When niobium diffusion along the (10-12)[1-210] symmetric tilt grain boundary in hexagonal close-packed ruthenium is calculated with PBEsol (remark: the same calculation in r2SCAN missed its lab check), the energy of Nb in the substitutional position above its ground-state configuration there is 0.00 eV and the relative energy of the substitutional Nb–vacancy pair on Ru sites, referenced to the most stable Nb state there is 1.61 eV.